{"formula": "Cu3Ag", "sg": "R-3m, #166", "xc": "r2SCAN", "Cu–Cu nearest-neighbor distance [Å]": 2.50, "Ag–Ag nearest-neighbor distance [Å]": 2.67}
{"formula": "NdTeF", "sg": "P4/nmm", "xc": "r2SCAN", "closest Nd–F contact distance [Å]": 2.58, "closest Nd–Te contact distance [Å]": 3.21}
{"formula": "Sr4Ce3NpN8", "sg": "R-3m, #166", "xc": "r2SCAN", "closest Np–N contact distance [Å]": 2.40, "closest Ce–N contact distance [Å]": 2.43, "closest Sr–N contact distance [Å]": 2.72}
{"formula": "HfNbPd", "sg": "P4/nmm, #129", "xc": "r2SCAN", "closest Hf–Pd contact distance [Å]": 2.75, "Nb–Nb nearest-neighbor distance [Å]": 2.76}
{"formula": "MgAgAl3", "sg": "P-1, #2", "xc": "r2SCAN", "Al–Al nearest-neighbor distance [Å]": 2.62, "Ag–Ag nearest-neighbor distance [Å]": 2.67, "closest Ag–Al contact distance [Å]": 2.67, "closest Mg–Al contact distance [Å]": 2.97}
{"formula": "Ca3GaN", "sg": "Pm-3m", "xc": "r2SCAN", "closest Ca–N contact distance [Å]": 2.43, "closest Ca–Ga contact distance [Å]": 3.43}
{"formula": "VSn4", "sg": "Im-3m, #229", "xc": "r2SCAN", "closest V–Sn contact distance [Å]": 2.75}
{"formula": "Ca2Co5Ge4", "sg": "Fmmm, #69", "xc": "r2SCAN", "closest Co–Ge contact distance [Å]": 2.27, "closest Ca–Ge contact distance [Å]": 3.12}
{"formula": "LaScNi2", "sg": "Amm2, #38", "xc": "r2SCAN", "Ni–Ni nearest-neighbor distance [Å]": 2.59, "closest Sc–Ni contact distance [Å]": 2.64, "closest La–Ni contact distance [Å]": 2.74}
{"formula": "Nb3Mn7FeIn", "sg": "P3m1, #156", "xc": "r2SCAN", "closest Mn–Fe contact distance [Å]": 2.42, "Mn–Mn nearest-neighbor distance [Å]": 2.43, "closest Nb–Mn contact distance [Å]": 2.85, "Nb–Nb nearest-neighbor distance [Å]": 2.85, "closest Mn–In contact distance [Å]": 2.91}
{"formula": "Pd4PtAu5", "sg": "P-1, #2", "xc": "r2SCAN", "Pd–Pd nearest-neighbor distance [Å]": 2.80, "closest Pd–Au contact distance [Å]": 2.81, "closest Pt–Au contact distance [Å]": 2.82, "Au–Au nearest-neighbor distance [Å]": 2.83}
{"formula": "Ni(SO4)2", "sg": "C2/m", "xc": "r²SCAN+U+rVV10", "closest S–O contact distance [Å]": 1.42, "closest Ni–O contact distance [Å]": 1.90}